Calculated properties

Within r2SCAN, Cu substituting for Si at the (211) twin boundary in C11b WSi2 (substituting for Si 3.4 Å from the boundary plane, one solute atom per 0.85 nm²) (remark: not checked against measurements) is found to have a segregation energy from a substitutional site in bulk WSi2 (negative if bound) of -0.04 eV.